Simulation summary

bare (0001) face of ruthenium, reaction HfCl4 → HfCl3* + Cl* at a full inhibitor layer of 1,2-ethanedithiol (bound by ethanedithiol → C2H5S2* + ½ H2; 3.2 per nm²), less one molecule per cell,, supercell area 1.57 nm², p_gas = 10 Pa / transition-state theory on rev-vdW-DF2//r2SCAN+rVV10 (remark: not checked against measurements; from a constrained structure, not a true saddle; with estimated vibrations) / Arrhenius activation energy of the reaction from the adsorbed state (250 °C) 0.20 eV / log10 of the rate constant of the reaction from the adsorbed state in s⁻¹ (250 °C) 11.2 / log10 of the reverse rate constant in s⁻¹ (250 °C) 9.7 / log10 of the forward rate per site in s⁻¹, ignoring the reverse reaction (250 °C) 4.1
bare (0001) face of cobalt, tricarbonyl(1,3-cyclohexadiene)ruthenium adsorbed, A = 0.84 nm² per cell / rev-vdW-DF2//r2SCAN+rVV10 (remark: this method missed its lab check on desorption) / molecular adsorption energy (negative if bound) -2.60 eV